H-transfer step from adsorbed CH3CCH3 to the W(110) surface, CH3CCH3* → CH3CCH2* + H* | harmonic transition-state theory on optB88-vdW//rev-vdW-DF2 (remark: the same calculation in rev-vdW-DF2 missed its lab check on barriers) | decadic logarithm of the forward rate coefficient in s⁻¹ at 200 °C 13.0 | decadic logarithm of the forward rate coefficient in s⁻¹ at 300 °C 13.0 | decadic logarithm of the forward rate coefficient in s⁻¹ at 400 °C 13.0 | common logarithm of the rate constant of the back reaction in s⁻¹ per site, at 300 °C and unit coverages 2.3
surface reaction CH3OH_ads → CH3O_ads + H_ads on Rh(111) with 6.0 × 10¹⁴ cm⁻² of preadsorbed CO, 1.01 nm² cell | harmonic transition-state theory on r²SCAN+rVV10//rev-vdW-DF2 (remark: the same calculation in rev-vdW-DF2 missed its lab check on clean surfaces' barriers; the slab's lower magnetic state isn't used) | decadic logarithm of the forward rate coefficient in s⁻¹ at 200 °C 1.7 | decadic logarithm of the forward rate coefficient in s⁻¹ at 300 °C 3.8 | decadic logarithm of the forward rate coefficient in s⁻¹ at 400 °C 5.3 | common logarithm of the rate constant of the back reaction in s⁻¹ per site, at 300 °C and unit coverages 2.5
elementary step Mo(NH3)Cl3* → Mo(HCl)(NH2)Cl2* on β-Mo2N(001) with Mo/N termination | harmonic transition-state theory on rev-vdW-DF2 (remark: this method missed its lab check on barriers; the surface itself rearranges; the barrier may be far too high, as the path may not begin at the reactant's lowest pose; only an estimate, as no saddle converged) | decadic logarithm of the forward rate coefficient in s⁻¹ at 200 °C -2.7 | decadic logarithm of the forward rate coefficient in s⁻¹ at 300 °C 0.1 | decadic logarithm of the forward rate coefficient in s⁻¹ at 400 °C 2.1 | log10 of the reverse rate constant in s⁻¹ at 300 °C 10.0
Cl-transfer step from adsorbed Mo(CH3)Cl2 to the Mo(110) surface, Mo(CH3)Cl2* → Mo(CH3)Cl* + Cl* | harmonic transition-state theory on rev-vdW-DF2 (remark: this method missed its lab check on barriers) | decadic logarithm of the forward rate coefficient in s⁻¹ at 200 °C 11.7 | decadic logarithm of the forward rate coefficient in s⁻¹ at 300 °C 11.9 | decadic logarithm of the forward rate coefficient in s⁻¹ at 400 °C 12.1 | common logarithm of the rate constant of the back reaction in s⁻¹ per site, at 300 °C and unit coverages 4.8
dissociation of adsorbed CH2NCH into adsorbed CH2N and adsorbed CH on the Ru/Si-terminated (110) surface of CsCl-type RuSi | harmonic transition-state theory on RPBE//rev-vdW-DF2 | decadic logarithm of the forward rate coefficient in s⁻¹ at 200 °C -0.5 | decadic logarithm of the forward rate coefficient in s⁻¹ at 300 °C 1.7 | decadic logarithm of the forward rate coefficient in s⁻¹ at 400 °C 3.4 | common logarithm of the rate constant of the back reaction in s⁻¹ per site, at 300 °C and unit coverages 0.5
surface reaction BH3* + Cl* ⟶ BH2* + HCl* on the Ni(111) slab | harmonic transition-state theory on RPBE//rev-vdW-DF2 (remark: probably too high; only an estimate, as no saddle converged) | log10 of the forward rate constant in s⁻¹ at 200 °C, per site at unit coverages 1.3 | log10 of the forward rate constant in s⁻¹ at 300 °C, per site at unit coverages 4.0 | log10 of the forward rate constant in s⁻¹ at 400 °C, per site at unit coverages 5.9 | common logarithm of the rate constant of the back reaction in s⁻¹ per site, at 300 °C and unit coverages 12.6
surface reaction C2H2* + O* ⟶ CHC* + OH* on the Ir(111) slab | harmonic transition-state theory on rev-vdW-DF2 (remark: this method missed its lab check on barriers) | log10 of the forward rate constant in s⁻¹ at 200 °C, per site at unit coverages -3.7 | log10 of the forward rate constant in s⁻¹ at 300 °C, per site at unit coverages -0.7 | log10 of the forward rate constant in s⁻¹ at 400 °C, per site at unit coverages 1.4 | common logarithm of the rate constant of the back reaction in s⁻¹ per site, at 300 °C and unit coverages 5.6
the reaction Ti(NH3)I4* → Ti(NH3)I3* + I* on N/Ti-terminated TiN(100) | harmonic transition-state theory on RPBE//rev-vdW-DF2 | decadic logarithm of the forward rate coefficient in s⁻¹ at 200 °C 7.6 | decadic logarithm of the forward rate coefficient in s⁻¹ at 300 °C 8.5 | decadic logarithm of the forward rate coefficient in s⁻¹ at 400 °C 9.0 | common logarithm of the rate constant of the back reaction in s⁻¹ per site, at 300 °C and unit coverages 9.3
surface reaction CH3C(O)C(CH)CH2* + O* ⟶ CH2C(CH)C(CH2)O* + OH* on the Ru(10-11) slab | harmonic transition-state theory on optB88-vdW//rev-vdW-DF2 (remark: the same calculation in rev-vdW-DF2 missed its lab check on barriers; the barrier may be too low, as DFT didn't follow the whole path) | log10 of the forward rate constant in s⁻¹ at 200 °C, per site at unit coverages 0.5 | log10 of the forward rate constant in s⁻¹ at 300 °C, per site at unit coverages 2.6 | log10 of the forward rate constant in s⁻¹ at 400 °C, per site at unit coverages 4.2 | common logarithm of the rate constant of the back reaction in s⁻¹ per site, at 300 °C and unit coverages 6.1
reaction Si3H8* → SiH3SiH2* + SiH3* on Si-terminated C54-TiSi2(111) precovered with 10.3 Cl per nm², 1.36 nm² cell | harmonic transition-state theory on RPBE//rev-vdW-DF2 (remark: the surface itself rearranges; the layer rearranges into a lower form than its reference; an adsorbed state may be short-lived; it may split as it lands; the layer has a lower arrangement that the search missed; the saddle has no imaginary mode on a rigid slab; counts from the reactant's rearranged layer; the top may be too high, as its layer is in a higher form than the reactant's; may include a further rebuilding of the surface; the reactant is unbound in this method, so this means little) | decadic logarithm of the forward rate coefficient in s⁻¹ at 200 °C -26.2 | decadic logarithm of the forward rate coefficient in s⁻¹ at 300 °C -19.8 | decadic logarithm of the forward rate coefficient in s⁻¹ at 400 °C -15.4
Al(C2H5)Cl2(ads) → AlCl2(ads) + C2H5(ads) on mixed-terminated (Al/Rh) RhAl(110) | harmonic transition-state theory on rev-vdW-DF2 (remark: this method missed its lab check on barriers) | decadic logarithm of the forward rate coefficient in s⁻¹ at 200 °C 8.3 | decadic logarithm of the forward rate coefficient in s⁻¹ at 300 °C 8.9 | decadic logarithm of the forward rate coefficient in s⁻¹ at 400 °C 9.3 | common logarithm of the rate constant of the back reaction in s⁻¹ per site, at 300 °C and unit coverages 9.7 | log10 of the reaction probability per gas-surface collision at 300 °C 0.0
the reaction Rh(acac)* → Rh(CH3C(O)CHC(CH2)O)* + H* on Si-terminated MnP-type RhSi(011) (axes b < a < c), acac: acetylacetonate | harmonic transition-state theory on RPBE//rev-vdW-DF2 (remark: the barrier may be too low, as DFT didn't follow the whole path) | decadic logarithm of the forward rate coefficient in s⁻¹ at 200 °C 8.6 | decadic logarithm of the forward rate coefficient in s⁻¹ at 300 °C 9.5 | decadic logarithm of the forward rate coefficient in s⁻¹ at 400 °C 10.0 | common logarithm of the rate constant of the back reaction in s⁻¹ per site, at 300 °C and unit coverages 12.6
reaction HI* + O* → OH* + I* on Al-terminated Al3Ta(110) | harmonic transition-state theory on rev-vdW-DF2 (remark: this method missed its lab check on barriers; the path may rise further; only an estimate, as no saddle converged) | log10 of the forward rate constant in s⁻¹ at 200 °C, per site at unit coverages 13.0 | log10 of the forward rate constant in s⁻¹ at 300 °C, per site at unit coverages 13.1 | log10 of the forward rate constant in s⁻¹ at 400 °C, per site at unit coverages 13.1 | common logarithm of the rate constant of the back reaction in s⁻¹ per site, at 300 °C and unit coverages 2.8
SiH3F(ads) → SiH3(ads) + F(ads) on Si-terminated Mo3Si(110) | harmonic transition-state theory on optB88-vdW//rev-vdW-DF2 (remark: the same calculation in rev-vdW-DF2 missed its lab check on barriers) | decadic logarithm of the forward rate coefficient in s⁻¹ at 200 °C 7.0 | decadic logarithm of the forward rate coefficient in s⁻¹ at 300 °C 8.0 | decadic logarithm of the forward rate coefficient in s⁻¹ at 400 °C 8.7 | common logarithm of the rate constant of the back reaction in s⁻¹ per site, at 300 °C and unit coverages 9.9 | log10 of the reaction probability per gas-surface collision at 300 °C 0.0
the reaction MoO(OH)Br2* → MoO2Br2* + H* on Si-terminated hexagonal MoSi2(10-11) | harmonic transition-state theory on optB88-vdW//rev-vdW-DF2 (remark: the same calculation in rev-vdW-DF2 missed its lab check on barriers) | decadic logarithm of the forward rate coefficient in s⁻¹ at 200 °C 6.5 | decadic logarithm of the forward rate coefficient in s⁻¹ at 300 °C 7.7 | decadic logarithm of the forward rate coefficient in s⁻¹ at 400 °C 8.4 | common logarithm of the rate constant of the back reaction in s⁻¹ per site, at 300 °C and unit coverages 1.3
cyclo[CH(SiCl3)CHCHCHCH]* ⟶ (Cp)* + SiCl3* on CoSi2(110) with mixed Co/Si termination | harmonic transition-state theory on optB88-vdW//rev-vdW-DF2 (remark: the same calculation in rev-vdW-DF2 missed its lab check on barriers) | decadic logarithm of the forward rate coefficient in s⁻¹ at 200 °C -2.1 | decadic logarithm of the forward rate coefficient in s⁻¹ at 300 °C 0.9 | decadic logarithm of the forward rate coefficient in s⁻¹ at 400 °C 3.0 | common logarithm of the rate constant of the back reaction in s⁻¹ per site, at 300 °C and unit coverages -3.0 | log10 of the reaction probability per gas-surface collision at 300 °C -5.4
the reaction TiCpCl3* + Al(CH3)2* → TiCpCl2* + Al(CH3)2Cl* on Al-terminated Al3Ti(110) | harmonic transition-state theory on r²SCAN+rVV10//rev-vdW-DF2 (remark: the same calculation in rev-vdW-DF2 missed its lab check on barriers; may include the slab's own magnetism; a lower minimum lies just before the saddle; further bonds break past the saddle) | log10 of the forward rate constant in s⁻¹ at 200 °C, per site at unit coverages 11.4 | log10 of the forward rate constant in s⁻¹ at 300 °C, per site at unit coverages 11.4 | log10 of the forward rate constant in s⁻¹ at 400 °C, per site at unit coverages 11.3
dissociation of adsorbed HCO into adsorbed CO and H on the Al/Ir-terminated IrAl(110) surface | harmonic transition-state theory on r²SCAN+rVV10//rev-vdW-DF2 (remark: the same calculation in rev-vdW-DF2 missed its lab check on barriers) | decadic logarithm of the forward rate coefficient in s⁻¹ at 200 °C 4.9 | decadic logarithm of the forward rate coefficient in s⁻¹ at 300 °C 6.4 | decadic logarithm of the forward rate coefficient in s⁻¹ at 400 °C 7.5 | common logarithm of the rate constant of the back reaction in s⁻¹ per site, at 300 °C and unit coverages -7.0
reaction Ta(CH3OH)N* → TaN* + CH3OH* on N-terminated ε-TaN(10-11) | harmonic transition-state theory on RPBE//rev-vdW-DF2 (remark: the barrier may be far too high, as the path may not begin at the reactant's lowest pose) | decadic logarithm of the forward rate coefficient in s⁻¹ at 200 °C 0.9 | decadic logarithm of the forward rate coefficient in s⁻¹ at 300 °C 2.9 | decadic logarithm of the forward rate coefficient in s⁻¹ at 400 °C 4.4 | common logarithm of the rate constant of the back reaction in s⁻¹ per site, at 300 °C and unit coverages 2.7
the reaction SiCl* + H* → HCl* + Si* on Si-terminated NbSi2(10-12) | harmonic transition-state theory on r²SCAN+rVV10//rev-vdW-DF2 (remark: the same calculation in rev-vdW-DF2 missed its lab check on barriers) | log10 of the forward rate constant in s⁻¹ at 200 °C, per site at unit coverages -8.4 | log10 of the forward rate constant in s⁻¹ at 300 °C, per site at unit coverages -4.6 | log10 of the forward rate constant in s⁻¹ at 400 °C, per site at unit coverages -2.0 | common logarithm of the rate constant of the back reaction in s⁻¹ per site, at 300 °C and unit coverages 9.3
decomposition of surface-bound Ta(CH3)Cl2 to surface-bound TaCl2 and CH3 on silicon-terminated TaSi2(10-12) | harmonic transition-state theory on rev-vdW-DF2 (remark: this method missed its lab check on barriers; the surface itself rearranges) | decadic logarithm of the forward rate coefficient in s⁻¹ at 200 °C 6.6 | decadic logarithm of the forward rate coefficient in s⁻¹ at 300 °C 7.8 | decadic logarithm of the forward rate coefficient in s⁻¹ at 400 °C 8.6
dissociation of AlH(N(CH3)3)* into Al(N(CH3)3)* and H* on Al/Co-terminated CoAl(110) | harmonic transition-state theory on rev-vdW-DF2 (remark: this method missed its lab check on barriers) | decadic logarithm of the forward rate coefficient in s⁻¹ at 200 °C 13.0 | decadic logarithm of the forward rate coefficient in s⁻¹ at 300 °C 13.1 | decadic logarithm of the forward rate coefficient in s⁻¹ at 400 °C 13.1 | common logarithm of the rate constant of the back reaction in s⁻¹ per site, at 300 °C and unit coverages 10.7
elementary step *Si2H6 + *F → *SiH3SiH2 + *HF on the Si-terminated (011) surface of PtSi (b < a < c setting) | harmonic transition-state theory on optB88-vdW//rev-vdW-DF2 (remark: the same calculation in rev-vdW-DF2 missed its lab check on barriers; only an estimate, as no saddle converged) | log10 of the forward rate constant in s⁻¹ at 200 °C, per site at unit coverages -0.8 | log10 of the forward rate constant in s⁻¹ at 300 °C, per site at unit coverages 1.5 | log10 of the forward rate constant in s⁻¹ at 400 °C, per site at unit coverages 3.0 | common logarithm of the rate constant of the back reaction in s⁻¹ per site, at 300 °C and unit coverages 9.2